First-principles data

Within r²SCAN on HSE06 geometries, the Al_Ti–Y_Ti pair in anatase titanium(IV) oxide (I4_1/amd, no. 141) (charge -1, spin 1/2, about Cs symmetry, nucleus: Ti with 6 O at 1.83 to 2.16 Å, 2.16 Å from the atom with the most spin) (remark: this charge is never the stable one) is found to have a CQ(⁴⁷Ti) of 32.7 MHz and a net spin within the atom's Voronoi cell of -0.020 electrons.
Mn on Ti's site in tetragonal SrTiO3 (I4/mcm) (charge -1, spin 2, about C1 symmetry, nucleus: Ti with 6 O at 1.80 to 2.05 Å, 3.89 Å from the atom with the most spin) was studied in PBEsol on HSE06 geometries (remark: not checked against measurements; some of the distortion may be the host's own), where its CQ(⁴⁷Ti) equals -21.5 MHz.
The F_O–Ti_Hf pair in ordered Hf0.5Zr0.5O2 (Pc, no. 7) (polar orthorhombic phase, Hf and Zr in alternate (001) planes, charge +2, spin 1/2, on the O site with 1 Hf and 2 Zr at a mean 2.11 Å, about C1 symmetry, nucleus: Ti with 6 O at 1.88 to 2.11 Å and 1 F at 2.44 Å, part of the defect, 2.1 Å from the atom with the most spin) was studied in PBEsol on HSE06 geometries (remark: not checked against measurements), where its CQ(⁴⁷Ti) equals 45.7 MHz.